Calculated properties

| compound | symmetry | system | method | result |
|---|---|---|---|---|
| zinc-blende InSb | F-43m | (110) surface, 9.4 Å film | DFT-PBE | avg. NN distance r<sub>NN</sub> 2.857 angstrom; slab thickness d between the centres of the outermost atoms 7.659 angstrom; shortest interatomic distance d<sub>min</sub> 2.846 angstrom |
| GeSi<sub>2</sub>N<sub>4</sub> | P2<sub>1</sub>/m | (010) surface, 4.4 Å film | DFT-PBEsol | avg. NN distance r<sub>NN</sub> 1.709 angstrom; slab thickness d between the centres of the outermost atoms 3.680 angstrom; shortest interatomic distance d<sub>min</sub> 1.621 angstrom |
| InGaSe3 | R3c | (11-20) surface, 13.6 Å film | DFT-PBE | avg. NN distance r<sub>NN</sub> 2.458 angstrom; slab thickness d between the centres of the outermost atoms 13.76 angstrom; shortest interatomic distance d<sub>min</sub> 2.361 angstrom |
| corundum-type In2O3 | R-3c | (0001) surface, 12.1 Å film | DFT-PBEsol | avg. NN distance r<sub>NN</sub> 2.091 angstrom; slab thickness d between the centres of the outermost atoms 9.939 angstrom; shortest interatomic distance d<sub>min</sub> 1.993 angstrom |
| half-Heusler HfNiSi | - | (110) surface, 6.1 Å film | DFT-PBEsol | avg. NN distance r<sub>NN</sub> 2.385 angstrom; slab thickness d between the centres of the outermost atoms 4.118 angstrom; shortest interatomic distance d<sub>min</sub> 2.350 angstrom |
| lanthanum boride (LaB<sub>12</sub>) | Fm-3m | (001) surface, 11.4 Å film | DFT-PBE | avg. NN distance r<sub>NN</sub> 1.791 angstrom; slab thickness d between the centres of the outermost atoms 9.711 angstrom; shortest interatomic distance d<sub>min</sub> 1.640 angstrom |
| ordered Sb<sub>2</sub>S<sub>1.5</sub>Te<sub>1.5</sub> | C2/m | (010) surface, 8.1 Å film | DFT (LDA) | avg. NN distance r<sub>NN</sub> 2.575 angstrom; slab thickness d between the centres of the outermost atoms 7.653 angstrom; shortest interatomic distance d<sub>min</sub> 2.419 angstrom |
| CrAsBr | P3m1 | ultrathin sheet, 4 layers | rev-vdW-DF2 | avg. NN distance r<sub>NN</sub> 2.480 angstrom; distance between the outermost atomic planes 19.96 angstrom; mean layer spacing 5.731 angstrom |